Simulation summary

PBEsol predicts that a neutral vacant Ta site (site 1 of 3) in monoclinic Nb2Ta6CN3 (space group P2/m) (24-atom cell, from the pure elements) has a formation energy E_f of 4.48 eV. PET-OMat-S (machine-learned potential) gives the neutral He interstitial in cubic CuSc5S8 (space group F-43m) (28-atom cell, from the pure elements) a formation energy E_f of 0.40 eV. PBEsol gives a neutral vacant O site in tetragonal AlSr3O4H (space group I4/mcm) (36-atom cell, from the pure elements) a formation energy E_f of 6.14 eV. r2SCAN predicts that a neutral In-on-Y antisite defect in tetragonal In3Sc2YN6 (space group P4mm) (48-atom cell, from the pure elements) has a formation energy E_f of 3.88 eV. HSE06 gives a neutral vacant Sr site in monoclinic AgYSrSe3 (space group P21/m) (24-atom cell, from the pure elements) (remark: doubtful: it includes the strain energy of another functional's geometry) a formation energy E_f of 6.46 eV. PET-OMat-S (machine-learned potential) gives a neutral Sn vacancy (5-fold site) in EuZn2Sn2 (space group P4/nmm) (30-atom cell, from the pure elements) a formation energy E_f of 0.73 eV. optB88-vdW predicts that the neutral Li interstitial in trigonal ordered PtS0.8Se1.2 (space group P3m1) (60-atom cell, from the pure elements) (remark: doubtful: it includes the strain energy of another functional's geometry) has a formation energy E_f of -0.97 eV. PET-OMAD-S (machine-learned potential) predicts that the neutral N interstitial in rhombohedral Bi3Pd2Ba (space group R-3m) (24-atom cell, from the pure elements) has a formation energy E_f of 2.73 eV.